{"formula": "Ta2Ti2WRu3", "sg": "P4mm", "xc": "rev-vdW-DF2", "remark": "doubtful: it includes the strain energy of another functional's geometry", "E_form [eV/atom]": -0.44}